Simulation summary

Calculations on the recoil ejection of HfF from the surface of fluorinated monoclinic HfO2(001) with 7.6 bridging F per nm², then modified by replacing O with 2 F at 0.9 per nm² (one trajectory at a recoil energy of 27.05 eV, collective outward-normal kick to HfF including bridging ligands, 5 Hf-O, 1 Hf-F and 1 F-Hf surface bonds, Hf 2.23 Å below the highest atom, 1.06 nm² cell, 0 K, departing species defined as the kicked atoms and any ligands hanging on them, excluding any that split off) with r2SCAN molecular dynamics yield a height gained by the departing fragment at t = 87.99 fs of 3.54 Å, a height gained by the departing fragment at t = 104.06 fs of 4.01 Å, a height gained by the departing fragment at t = 124.35 fs of 4.52 Å, a height gained by the departing fragment at t = 146.35 fs of 5.03 Å, a height gained by the departing fragment at t = 167.07 fs of 5.52 Å and a height gained by the departing fragment at t = 191.78 fs of 6.03 Å. Calculations on the recoil ejection of WO from the surface of clean monoclinic WO3(001) surface (WO given 13.67 eV along the outward surface normal as one unit, bound by 5 W-O bonds, W 1.65 Å beneath the top atom, 1.08 nm² cell, T = 0 K, one MD run, leaving fragment counted as the kicked atoms and any ligands that stayed on them, without those that detached) with r2SCAN molecular dynamics (remark: may be off, as the trajectory didn't conserve energy well) yield a height gained by the departing fragment at t = 15.33 fs of 0.54 Å, a height gained by the departing fragment at t = 31.24 fs of 1.03 Å, a height gained by the departing fragment at t = 52.18 fs of 1.52 Å, a height gained by the departing fragment at t = 80.25 fs of 2.04 Å, a height gained by the departing fragment at t = 107.25 fs of 2.55 Å and a height gained by the departing fragment at t = 137.25 fs of 3.03 Å. With r2SCAN molecular dynamics, we obtain for the recoil ejection of SiF2 from the surface of low-quartz SiO2(0001) slab, 9.7 geminal silanols per nm², after OH → F exchange at 6.3 per nm² (SiF2 given 17.77 eV along the outward surface normal as one unit, bound by 2 Si-O bonds, Si 1.28 Å beneath the top atom, 1.44 nm² cell, T = 0 K, one MD run, leaving fragment counted as the kicked atoms and any ligands that stayed on them, without those that detached) (remark: may be off, as the trajectory didn't conserve energy well) a height gained by the departing fragment at t = 7.51 fs of 0.53 Å, a height gained by the departing fragment at t = 16.49 fs of 1.07 Å, a height gained by the departing fragment at t = 26.23 fs of 1.53 Å, a height gained by the departing fragment at t = 42.73 fs of 2.03 Å, a height gained by the departing fragment at t = 84.73 fs of 2.50 Å and a height gained by the departing fragment at t = 200.23 fs of 3.00 Å. Calculations on the recoil ejection of AlO from the surface of surface obtained by adding 4.4 O atoms per nm² to bare Al(110) (outward normal recoil on the AlO moiety as a whole, bridging ligands shared with neighbours included, surface coordination 1 Al-Al/3 Al-O/1 O-Al, Al 0.94 Å down from the highest atom, 0.90 nm² surface cell, 0 K, 11.85 eV, one trajectory, ejecta defined as the kicked atoms with ligands still bound, less any that have separated) with r2SCAN molecular dynamics yield a height gained by the departing fragment at t = 7.54 fs of 0.53 Å, a height gained by the departing fragment at t = 16.08 fs of 1.06 Å, a height gained by the departing fragment at t = 26.17 fs of 1.56 Å, a height gained by the departing fragment at t = 40.06 fs of 2.05 Å, a height gained by the departing fragment at t = 62.56 fs of 2.51 Å and a height gained by the departing fragment at t = 83.57 fs of 3.04 Å.